Computed values

Au<sub>2</sub>AgCu<sub>2</sub>Zn<sub>2</sub> intermetallic (C2/m) by DFT (r2SCAN) → mean distance from the Zn site to its 13 nearest neighbours 2.756 Å